Simulation summary

* NaTl$_{2}$CrCl$_{6}$ (sodium thallium chromium chloride) [P-3m1, trigonal], (10-10) facet, 6.0 Å film: r²SCAN+rVV10 surface energy 0.17 J/m^2